- Zr2MoIn (P4/mmm): PET-OMat-S (machine-learned potential) GH 48.37 GPa, Young's modulus E in the Hill approximation 126.4 GPa, elastic stiffness c11 187.9 GPa, elastic stiffness c12 82.12 GPa, elastic stiffness c13 79.56 GPa, elastic stiffness c33 135.5 GPa
- Co4Al5Si3 (P-43m): PET-OMAD-S (machine-learned potential) GH 60.35 GPa, Young's modulus E in the Hill approximation 158.4 GPa, highest Γ-point phonon frequency of the simulation cell 361.7 cm⁻¹, CoSi2–CoAl2 mixing energy (Fm-3m endmembers as reference) -29.78 meV/atom, Voigt-Reuss-Hill Poisson ratio ν_VRH 0.312, polycrystalline longitudinal sound velocity 6.952 km s⁻¹